compound; functional; remark; transition-state energy of through-layer migration, adatom on the pristine layer as reference [eV]
W adatom on a free-standing 1H-MoS2 monolayer with a single top-side S vacancy, biaxially stretched by 6%; RPBE on r2SCAN+rVV10 geometries; the same calculation in r2SCAN+rVV10 missed its lab check; 0.47